First-principles data

compound; case; functional; remark; result
cluster of 2 Ni atoms on Si(111) with each top Si atom bonded to one CH3; lowest form found, unreacted with the surface; r²SCAN+rVV10; "this method missed its lab check; an atom lies within the surface; may include a change of the surface itself; includes the cost of raising sunken adatoms to the surface"; "per-atom dissociation energy of the supported cluster into isolated adatoms -0.74 eV; energy to remove one atom from the cluster as an isolated adatom -1.49 eV"
2-atom W nucleus on a Cu(111) substrate; lowest form found, unreacted with the surface; RPBE; the same calculation in r2SCAN+rVV10 missed its lab check; "per-atom dissociation energy of the supported cluster into isolated adatoms 1.59 eV; energy to remove one atom from the cluster as an isolated adatom 3.18 eV; excess energy per atom relative to the bulk metal 3.44 eV; per-atom atomisation energy of the adsorbed cluster into gas-phase atoms, leaving the clean slab 4.21 eV"
Au_3 cluster on a 1T-HfS2 monolayer; lowest form found, unreacted with the surface; rev-vdW-DF2; "the same calculation in r2SCAN+rVV10 missed its lab check; rests on an intact structure that is metastable against reacting with the surface"; "per-atom dissociation energy of the supported cluster into isolated adatoms 0.90 eV; energy to remove one atom from the cluster as an isolated adatom 1.35 eV"
W5 cluster on W(110); lowest form found, unreacted with the surface; DFT (PBEsol); the same calculation in r2SCAN+rVV10 missed its lab check; "per-atom dissociation energy of the supported cluster into isolated adatoms 0.51 eV; energy to remove one atom from the cluster as an isolated adatom 0.53 eV; excess energy per atom relative to the bulk metal 1.01 eV; per-atom atomisation energy of the adsorbed cluster into gas-phase atoms, leaving the clean slab 8.13 eV; fragmentation energy into adsorbed clusters of 3 and 2 atoms 1.29 eV"
a 6-atom Pt cluster on TiN(111), with a full layer of NH in the places of the next N; lowest form found, unreacted with the surface; DFT (PBEsol); "the same calculation in r2SCAN+rVV10 missed its lab check; a larger cell may hold a lower, longer shape; rests on an intact structure that is metastable against reacting with the surface; an idealized termination"; "per-atom dissociation energy of the supported cluster into isolated adatoms 1.68 eV; energy to remove one atom from the cluster as an isolated adatom 2.33 eV; fragmentation energy into adsorbed clusters of 4 and 2 atoms 2.97 eV; fragmentation energy into adsorbed clusters of 3 and 3 atoms 3.26 eV"
3-atom Al nucleus on a Mo(110) substrate; lowest form found, unreacted with the surface; DFT (PBEsol); "the same calculation in r2SCAN+rVV10 missed its lab check; a cluster changed between flat and heaped in this method"; "per-atom dissociation energy of the supported cluster into isolated adatoms 0.24 eV; energy to remove one atom from the cluster as an isolated adatom 0.37 eV; excess energy per atom relative to the bulk metal -0.65 eV; per-atom atomisation energy of the adsorbed cluster into gas-phase atoms, leaving the clean slab 4.46 eV"
3-atom W nucleus on a Pt(111) substrate; lowest form found, unreacted with the surface; DFT (PBEsol); the same calculation in r2SCAN+rVV10 missed its lab check; "per-atom dissociation energy of the supported cluster into isolated adatoms 0.41 eV; energy to remove one atom from the cluster as an isolated adatom 1.31 eV; excess energy per atom relative to the bulk metal 1.68 eV; per-atom atomisation energy of the adsorbed cluster into gas-phase atoms, leaving the clean slab 7.47 eV"
a 2-atom W cluster on monolayer MoSe2; lowest form found, unreacted with the surface; r²SCAN+rVV10; "this method missed its lab check; rests on an intact structure that is metastable against reacting with the surface"; "per-atom dissociation energy of the supported cluster into isolated adatoms 1.27 eV; energy to remove one atom from the cluster as an isolated adatom 2.54 eV; excess energy per atom relative to the bulk metal 5.51 eV; per-atom atomisation energy of the adsorbed cluster into gas-phase atoms, leaving the clean slab 2.85 eV"